Relaxed structures from a DFT study of the reaction Cl* + H* → HCl(g) (recombinative desorption) at two neighbouring top atoms (In-Cl and In-H) on otherwise H-covered InN(0001)

They can include metastable forms and reference structures, such as a clean host or a free molecule. Learned potentials proposed many of the starting structures, and made any amorphous part.

A slab (B3ClF9H17In48N48), relaxed in r2SCAN+rVV10 with the first 45 atoms held:
126
Lattice="12.2549 0 0 -6.1275 10.6131 0 0 0 27.5" pbc="T T F"
F 3.507 1.156 6
F 9.5 2.459 6
F -0.753 3.46 6
F -2.62 4.693 6
F 3.373 5.997 6
F 5.375 6.998 6
F 3.507 8.231 6
F -2.754 9.535 6
F -0.753 10.536 6
B 4.085 0 6.457
B -2.042 3.538 6.457
B 4.085 7.075 6.457
H 10.213 0 6.987
H 1.021 1.769 6.987
H 7.149 1.769 6.987
H 4.085 3.538 6.987
H 1.021 5.307 6.987
H 7.149 5.307 6.987
H -2.043 7.075 6.987
H -5.106 8.844 6.987
H 1.021 8.844 6.987
N 4.085 0 7.997
N 10.213 0 7.997
N 1.021 1.769 7.997
N 7.149 1.769 7.997
N -2.042 3.538 7.997
N 4.085 3.538 7.997
N 1.021 5.307 7.997
N 7.149 5.307 7.997
N -2.043 7.075 7.997
N 4.085 7.075 7.997
N -5.106 8.844 7.997
N 1.021 8.844 7.997
In 2.042 0 8.685
In 8.17 0 8.685
In -1.021 1.769 8.685
In 5.106 1.769 8.685
In 2.042 3.538 8.685
In 8.17 3.538 8.685
In -1.021 5.307 8.685
In 5.106 5.307 8.685
In -4.085 7.075 8.685
In 2.042 7.075 8.685
In -1.021 8.844 8.685
In 5.106 8.844 8.685
N 5.107 1.773 10.849
N 11.234 1.765 10.846
N 2.043 3.538 10.829
N 8.167 3.537 10.845
N -1.021 5.31 10.846
N 5.107 5.303 10.849
N -4.085 7.077 10.826
N 2.038 7.076 10.845
N -1.018 8.841 10.846
N 5.109 8.848 10.846
N -4.089 10.612 10.845
N 2.043 10.611 10.826
In 10.21 -0.001 11.548
In 1.021 1.769 11.545
In 7.152 1.766 11.543
In 1.021 5.307 11.545
In 7.153 5.309 11.543
In -2.045 7.077 11.548
In -2.042 3.538 11.556
In 4.081 3.538 11.555
In 4.084 7.078 11.553
In -5.106 8.843 11.551
In 1.022 8.846 11.551
In -2.044 10.611 11.553
N 1.023 1.774 13.69
N 7.161 1.757 13.689
N -2.043 3.538 13.738
N 4.072 3.538 13.71
N 1.023 5.302 13.69
N 7.162 5.319 13.688
N -2.054 7.079 13.693
N 4.083 7.08 13.735
N -5.101 8.837 13.697
N 1.027 8.852 13.697
N -2.045 10.609 13.736
N 4.074 10.611 13.693
In 2.01 0.001 14.402
In 11.246 1.739 14.396
In 5.131 1.784 14.378
In 2.023 3.538 14.441
In 8.136 3.538 14.396
In -1.009 5.337 14.396
In 5.131 5.292 14.378
In 2.01 7.074 14.403
In -1.004 8.816 14.4
In 5.123 8.873 14.401
In -4.083 7.078 14.457
In 2.045 10.61 14.458
N 2.007 0.008 16.572
N 11.249 1.735 16.561
N 5.144 1.784 16.554
N 2.015 3.538 16.57
N 8.129 3.537 16.564
N -1.006 5.34 16.561
N 5.145 5.292 16.553
N -4.083 7.08 16.576
N 2.007 7.067 16.572
N -0.999 8.813 16.569
N 5.128 8.875 16.569
N 2.044 10.609 16.576
In -2.043 3.538 16.896
In 4.085 7.079 16.917
In -2.043 10.61 16.917
In 4.065 3.538 17.232
In 10.19 0 17.411
In 7.173 1.748 17.422
In 1.024 1.785 17.428
In 1.024 5.29 17.428
In 7.173 5.328 17.422
In -2.065 7.075 17.41
In -5.092 8.825 17.413
In 1.036 8.864 17.413
H 0.938 1.737 19.148
H 7.194 1.765 19.146
H 0.934 5.34 19.148
H 7.195 5.312 19.146
H -2.018 7.085 19.137
H 1.016 8.82 19.14
H -5.112 8.87 19.14
H 4.11 10.606 19.138
Cl 4.08 3.546 19.6
